Computed values

crystal & space group & system & theory & remark & result \\
\hline
SbSeO & C2 & sheet, 2 layers & rVV10 & - & valence band maximum below the vacuum level 5.18 eV \\
Ga$_2$CuAuO$_4$ & P$\bar{6}$m2, no. 187 & - & r²SCAN+D4 & - & formation energy from the elements -1.46 eV/atom \\
PbSr$_4$Se$_5$ & I4/m, no. 87 & V$_{\mathrm{Sr}}^{0}$ center, 30-atom cell & HSE06 & - & average outward relaxation of the first-neighbor shell around the defect 0.162 angstrom; largest atomic shift in the host crystal 0.477 angstrom \\
La4O & R-3m & N substituting for O, 1 in 7 & PBEsol & - & energy of substitution 3.11 eV \\
Al$_6$CoGe$_2$(10$\bar{1}$0) surface & P$\bar{6}$2m, no. 189 & 11.5 Å film & SOGGA & - & calculated electronic band gap 0.00 eV \\
YFe4Ni8 & C2/m & neutral Fe vacancy, 26-atom cell & r2SCAN & - & average outward relaxation of the first-neighbor shell around the defect -0.035 angstrom; largest atomic shift in the host crystal 0.118 angstrom \\
Ga$_5$Mg & C2/m, no. 12 & - & HSE06 & doubtful: it includes the strain energy of another functional's geometry & formation energy from the elements -0.02 eV/atom \\
Pd$_2$SeS$_3$ & P2$_1$, no. 4 & - & rev-vdW-DF2 & doubtful: it includes the strain energy of another functional's geometry & formation energy from the elements -0.34 eV/atom \\
Nb2Cr & I4/mmm & neutral Cr vacancy, 27-atom cell, Cr-rich & r2SCAN & - & formation energy E$_f$ 1.49 eV \\
Hg$_5$CdTe$_6$ & P3m1, no. 156 & Hg$_{\mathrm{Te}}^{0}$ center (site 3 of 6), 36-atom cell, from the pure elements & PBEsol & doubtful & formation energy E$_f$ 1.50 eV \\
Ca2IrSn8 & P4/mmm & Y substituting for Ca, 1 in 8 & optB88-vdW & - & density of electronic states g(E) within roughly 0.4 eV on either side of the Fermi level 0.397 states/eV per atom \\
MoNaO$_3$F(010) surface & P2$_1$/m, no. 11 & 3.7 Å film & LDA & - & calculated E$_g$ (direct) 3.791 eV \\
WTi$_2$CaO$_8$(110) surface & C2/m, no. 12 & 14.1 Å film & HSE06 & - & conduction band minimum below the vacuum level 5.09 eV \\
HgSnS$_2$(11$\bar{2}$0) surface & R$\bar{3}$m, no. 166 & 5.4 Å film & r2SCAN & - & calculated E$_g$ (direct) 1.195 eV \\
InAgBaP$_2$ & C2/m, no. 12 & - & HSE06 & - & volume per atom 26.6 Å³/atom \\
InNiRhZr & F$\bar{4}$3m, no. 216 & Ag$_{\mathrm{In}}$ center, 1 in 8 & PBEsol & - & density of electronic states g(E) within roughly 0.4 eV on either side of the Fermi level 0.762 states/eV per atom \\